Simulation summary

## single hafnium atom substituted into the molybdenum lattice 4.6 Å beneath the (100) face
r²SCAN+rVV10 on rescaled rev-vdW-DF2 geometries results
remark: the same calculation in rev-vdW-DF2 missed its lab check on pure metals
energy to replace one molybdenum atom with hafnium using the elemental solids as reservoirs: -0.05 eV

## bare (0001)-oriented cobalt surface, C atom (bonded to H, 2 C and Co; one of 5 alike) of intact adsorbed CoCp(CO)2, θ = 1.19 nm⁻²
RPBE ΔSCF on r²SCAN+rVV10 geometries results
remark: its lab check passed, but had no case like this
EB(C 1s) (EF = 0, calibrated to one experimental line): 284.44 eV

## bare (100) surface of TiN, ordered monolayer of the phosphonic acid C6H6F9O3P (R-PO(OH)2 → RPO3H* + ½ H2, R = 1H,1H,2H,2H-perfluorohexyl)
BEEF-vdW on rev-vdW-DF2 geometries results
remark: this kind of calculation missed its lab check
energetically most favorable coverage on a per-molecule basis (out of 2.8, 3.2 and 3.74): 3.74 molecules/nm²

## bare (110)-oriented tantalum surface, ordered monolayer of the thiol C6HF5S (R-SH → RS* + ½ H2, R = pentafluorophenyl), coverage 3.72 molecules nm⁻², 2 per surface cell
rev-vdW-DF2 results
remark: a packing with broken molecules is lower, so the layer may not last
average number of bonds to the surface: 4 per molecule
mean d(S_mol–Ta_surf): 2.60 Å

## Co_5 supported on α-cristobalite SiO2(101) at a surface NH2 coverage of 4.9 nm⁻², lowest-lying isomer found, unreacted with the support
rev-vdW-DF2 results
remark: the same calculation in r2SCAN+rVV10 missed its lab check; may include a change of the surface itself; rests on an intact structure that is metastable against reacting with the surface; the surface is metastable, as it has a lower form
dissociation energy for loss of one atom as an isolated adatom: 1.39 eV
reaction energy for dissociation into adsorbed fragments of 3 and 2 atoms: 2.57 eV

## gallium zinc oxide (amorphous, 1 Ga per 1 Zn), O atom (bonded to 3 Ga at 1.89 to 1.91 Å), quenched sample no. 5, free of defects
r²SCAN with semicore states results
remark: such values missed their lab check; a learned potential made the glass
C_Q (e²qQ/h) of ¹⁷O: 5.18 MHz

## fluorinated monoclinic HfO2(-111), with 18.3 F per nm², reaction Hf* + 4 F* + 4 SiH4(g) → Hf vacancy + HfH4(g) + 4 SiH3F(g) at a top Hf atom (originally bonded to 6 F; already out on the surface, 6.3 Å from its lattice site), in a rebuilt form of the surface, 1.31 nm² cell
r²SCAN+rVV10 results
remark: this method missed its lab check on which materials etch; the last uptake includes an O atom's return to its site; the surface has many rebuilt forms, and lower ones may exist; the surface is metastable, as it has a lower form
overall reaction energy per atom removed: 7.59 eV

## am-InGaZnO4, O atom (bonded to 3 In and 1 Zn; 3.30 Å from the defect) at an O vacancy holding one H (charge -1; as H on metal; the missing O was bonded to 2 In and 1 Zn; nearest metals In at 1.8 Å, In at 1.9 Å, Zn at 2.2 Å, Ga at 2.8 Å and Ga at 3.0 Å)
r2SCAN results
remark: not checked against measurements; a learned potential made the glass; the structure isn't a minimum in HSE06; it may ionize in a larger cell; metals trap two of the electrons, and in HSE06 such forms are almost never as stable as charge +1; without the cell's charged background, about 0.2 eV higher per unit of positive charge; with the core hole its sign may differ
O 1s binding energy shift in the initial-state approximation, relative to the O mean in the pristine film: -0.29 eV
defect-induced initial-state shift in the O 1s binding energy of the same atom: -0.26 eV

## hydroxyl-terminated wurtzite ZnO(0001) with bridging OH at a surface density of 5.6 nm⁻², surface Zn atom (bonded to 4 O; 1.3 Å below the adsorbate-free surface's top heavy atom; one of 2 alike) beside the adsorbed product of the step O-H* + ZnMe2 → O-ZnMe* + CH4, θ = 0.92 nm⁻²
r²SCAN ΔSCF on r²SCAN+rVV10 geometries results
remark: its lab check passed, but had no case like this; the slab has an unscreened polarization field; the slab's own field lowers the top's lines by roughly 0.2 eV against the substrate's; the product may have lower forms
zinc 2p3/2 core-electron binding energy shift (ΔCEBE) from the same level in the substrate: 0.36 eV
initial-state part of BE(Zn 2p3/2) − BE(substrate Zn 2p3/2): 0.26 eV

## Bi_Ru substitutional defect in amorphous Ru37Ta37N26, averaged over the different sites
r2SCAN results
remark: a learned potential made the glass
Bader charge on the Bi atom: -0.12 e
Bi Bader volume: 20.2 Å³
local magnetic moment of Bi: 0 Bohr magnetons
minimum interatomic distance to Bi: 2.68 Å

## amorphous In-Ga oxide (In:Ga = 1:2), Ga atom (neighbours O at 1.86, 1.87 and 1.89 Å; H at 1.52 Å; nearest metal Ga at 3.03 Å; 1.52 Å from the defect) at an O vacancy holding one H (charge -1; as H on metal; the missing O was bonded to 3 Ga; nearest metals Ga at 2.0 Å, Ga at 2.0 Å, Ga at 2.6 Å, In at 3.2 Å and Ga at 3.3 Å)
LAK on r²SCAN geometries results
remark: such values missed their lab check; a learned potential made the glass; metals trap two of the electrons, and in HSE06 such forms are almost never as stable as charge +1
⁷¹Ga C_Q: -27.9 MHz
electric field gradient asymmetry parameter: 0.07

## free-standing wurtzite (P6_3mc) AlN(0001) slab with 6 cation layers, 2×2 cell, with 1 × (F⁻ added on the positive face and H⁺ added on the negative face) per 33 Å² cell, faces named by its polarization as cut
PBEsol on r²SCAN+rVV10 geometries results
remark: not checked against measurements; the film left that phase as it relaxed, and what it became depends on the search; sensitive to the arrangement of H
vacuum level step across the film (positive-polarization side minus negative-polarization side): 3.68 eV

## NbN (niobium mononitride) (space group Fm-3m), under [110] uniaxial compressive stress
r2SCAN results
remark: in r2SCAN the structure is unstable, or nearly so, even before it's strained
ΔV/V0 at a compressive strain of 7%: -1.2 %
ΔV/V0 at a compressive strain of 8%: -1.0 %

## bare (110)-oriented tungsten surface, F atom (bonded to C, and to W of the surface; one of 3 alike) of intact adsorbed hexafluorobutadiene, θ = 0.88 nm⁻²
r²SCAN on r²SCAN+rVV10 geometries results
remark: at best metastable, as a reacted form is lower
Bader charge on F in the ground state: -0.64 e
final-state Bader charge of F, including the core-hole charge: -0.01 e
screening electrons gained by the adsorbate with the core hole (Bader count, which overstates charge transfer): 0.62
range (max − min) of F 1s shifts over like atoms in the initial-state approximation: 0.16 eV

## Ta2C (ditantalum carbide) (space group P-3m1), Ti_i
optB86b-vdW on r²SCAN geometries results
remark: not checked against measurements; a lower, disordered structure isn't counted
solution energy of Ti relative to bulk Ti: 6.54 eV

## CHCHC(ads) → CHC(ads) + CH(ads) on η2-phase CuAl(001), Al/Cu-terminated, Miller indices referred to axes b < c < a
r²SCAN+rVV10//rev-vdW-DF2 results
remark: not checked against measurements
ΔE of reaction with adsorbates at infinite separation: 0.40 eV

## ZrO2 in the tetragonal P42/nmc structure with S substituted on 1.56% of the anion sites, Zr32O63S supercell, zero stress
PBEsol results
remark: the same calculation in r2SCAN+rVV10 missed its lab check
total energy difference with respect to the polar Pca2_1 polymorph: 39.1 meV per formula unit

## antiferrodistortive strontium titanium oxide, Mo_Ti, charge 0, spin 1, about C4h symmetry, nucleus: O with 1 Ti at 1.88 Å, 1 Mo at 2.02 Å and 4 Sr at 2.78 to 2.80 Å, 2.02 Å from the atom with the most spin, mean of 2 alike
HSE06 results
remark: some of the distortion may be the host's own
isotropic hyperfine interaction with the oxygen-17 nucleus: 3.58 MHz
anisotropic part b of the ¹⁷O hyperfine interaction (A∥ = a_iso + 2b): 1.12 MHz
¹⁷O quadrupolar coupling constant CQ: -1.55 MHz
asymmetry parameter η: 0.00
Voronoi atomic spin population ρ: 0.057 electrons
local s-channel spin population (PAW-sphere projection): -0.001 electrons

## gaseous Ir(CO)2(NO), name: dicarbonyl(nitrosyl)iridium
binary-encounter-Bethe (BEB) theory on G0W0 levels//ωB97X-D3(BJ) results
remark: not checked against measurements
peak total electron-impact ionisation cross-section: 15.8 Å²
E(σ_max) for electron-impact ionization: 84 eV

## F dopant at the fcc-Cu Σ17[001](410) STGB, one impurity atom per 0.79 nm²
r2SCAN results
remark: this method missed its lab check
ΔE_seg for the most stable segregation site, bulk Cu substitutional reference (negative = attractive): -1.17 eV

## aqueous cleavage of the Si-Si bond of SiF3-SiF3 (a cluster model of silicon) by water, associative pathway in pure water, 3 extra explicit H2O
ωB97M-V/SMD//B3LYP-D4 results
remark: this method missed its lab check
G_rel of intermediate 3 (bond cleaved, new substituent on the central atom, 25 °C, zero at isolated reactants): 4.6 kJ/mol
ΔG of the product complex vs. separated reactants (25 °C): -125.5 kJ/mol

## Ti2AlN (space group P63/mmc), Au on N's site
RPBE on r²SCAN geometries results
remark: not checked against measurements
dissolution energy of Au with bulk Au and N2 as reference states: 8.20 eV

## SiH2Cl2* dissociation to SiH2Cl* + Cl* on the (110) face of Si-terminated Mo3Si carrying 3.7 PF3 per nm², slab cell with a surface area of 1.35 nm²
rev-vdW-DF2 results
remark: this method missed its lab check on clean surfaces' barriers; the layer rearranges into a higher form than its reference, and a lower one may exist; an adsorbed state may be short-lived
forward activation barrier from the adsorbed reactant: 0.39 eV

## Si DB backed by three N atoms near the GaN(1-100)/Si3N4 interface, 4.5 Å into the amorphous Si3N4 from interface 1, total charge 0, reaction: Si• + H2 → Si-H + H
RPBE results
remark: one path at one site in one model; the released atom ends up bonded, not free; not checked against measurements
forward activation energy: 0.50 eV

## amorphous oxide with a metal composition of In:Ga:Zn = 3:2:1, Ga atom (bonded to 4 O; 3.63 Å from the defect) at an O vacancy holding one H (charge -1; as H on metal; the missing O was bonded to 2 In, 1 Ga and 1 Zn; nearest metals Ga at 1.6 Å, In at 2.1 Å, In at 2.2 Å, Zn at 2.9 Å and Zn at 3.0 Å)
r2SCAN results
remark: not checked against measurements; a learned potential made the glass; it may ionize in a larger cell; metals trap two of the electrons, and in HSE06 such forms are almost never as stable as charge +1; without the cell's charged background, about 0.2 eV higher per unit of positive charge; with the core hole its sign may differ
Ga 1s binding energy shift in the initial-state approximation, relative to the Ga mean in the pristine film: -0.55 eV
defect-induced initial-state shift in the Ga 1s binding energy of the same atom: -0.02 eV

## OH-terminated m-HfO2(-111) (terminal OH: 2.3 nm⁻², bridging OH: 2.3 nm⁻²), W atom (in Cl5W; bonded to 5 Cl, and to O of the surface) of reacted WCl6 (split into Cl5W (on Hf and O) and Cl (on Hf)), θ = 0.76 nm⁻²
r²SCAN ΔSCF on r²SCAN+rVV10 geometries results
remark: not checked against measurements; other products may be lower; less sure, as electrons probably drifted into a level that the hole pulls down; less sure for a transition metal in a compound
W 4f7/2 binding energy shift relative to W bonded to 6 Cl in gas-phase WCl6: -2.13 eV
final-state relaxation contribution to the W 4f7/2 chemical shift from tungsten bonded to 6 chlorine atoms in the free WCl6 molecule: -1.31 eV

## hydroxylated α-Al2O3(0001) with 15.3 bridging OH per nm², reaction O-ZrCl3* + H2O → O-ZrCl2(OH)* + HCl (co-reactant's ligand exchange; following O-H* + ZrCl4 → O-ZrCl3* + HCl; the grafted Zr is bonded to one O and two OH of the surface), A_cell = 1.37 nm²
rev-vdW-DF2//r²SCAN+rVV10 results
remark: r2SCAN+rVV10 missed its lab check on barriers
activation energy from the adsorbed state: 0.73 eV
energy of the transition state with respect to the infinitely separated reactants: -0.01 eV
reverse barrier height measured from the adsorbed product state: 0.16 eV
effective activation barrier E_eff (maximum height of any state above any preceding state, desorption included): 1.11 eV

## ZrSiO4 (space group I41/amd), N on O's site next to Y on Zr's site, charge 0, spin 1, about Cs symmetry, nucleus: Si with 3 O at 1.58 to 1.60 Å and 1 N at 1.78 Å, 1.78 Å from the atom with the most spin
HSE06 results
remark: the isotropic part lacks core polarization
eigenvalue of A(²⁹Si) closest to zero: 24.4 MHz
intermediate-magnitude principal value of the ²⁹Si hyperfine tensor: 25.4 MHz
²⁹Si principal hyperfine coupling constant of largest magnitude: 25.5 MHz

## H3PO4-facilitated splitting of the Si–N linkage of Si(OH)3-NH2 (a molecular model of silicon nitride) by water in aqueous media, 3 extra explicit H2O, [etchant] = 1 M, associative pathway
ωB97M-V/SMD//B3LYP-D4 results
remark: this method missed its lab check; another of the molecules may react from a side branch more easily; ωB97M-V's Si-N barriers are far below those from measured etch rates
gas-phase ΔEel part of the activation Gibbs energy at 25 °C: 132.3 kJ/mol
implicit-solvent correction to the activation free energy at 25 °C: -106.5 kJ/mol
zero-point vibrational energy (ZPVE) contribution to the Gibbs energy of activation at 25 °C: 3.7 kJ/mol
thermal enthalpy contribution to the Gibbs free energy of activation at 25 °C: -1.9 kJ/mol
entropy term (-TΔS) of the free energy barrier at 25 °C: 3.8 kJ/mol

## ScN (scandium mononitride) (space group Fm-3m), under [100] uniaxial tensile stress
PBEsol results
true axial stress σt under 1% tensile strain: 3.61 GPa
true axial stress σt under 2.5% tensile strain: 8.24 GPa

## Zn-substituted polar orthorhombic ZrO2 with Zn on 3.12% of cation sites and 1.56% of the O sites vacant to compensate it, in-plane lattice fixed to the polar phase's (001) plane at -2% biaxial strain, most stable orientation of this phase, one Zr31ZnO63 special quasirandom structure
r2SCAN results
remark: not checked against measurements
computed Eg (counting any defect levels): 4.0 eV

## bare rutile SnO2(110), ordered monolayer of the sulfonic acid C4H10O3S (R-SO3H → RSO3* + H*, R = butyl, H* on a surface anion), 4.66 molecules per nm², 2 per cell
r²SCAN+rVV10 on rev-vdW-DF2 geometries results
remark: not checked against measurements; sensitive to the slab's thickness; not every molecule is bonded to the surface
per-molecule reaction energy ΔEr (from the uncoated surface and gaseous reactant, ΔEr < 0 favorable): -2.64 eV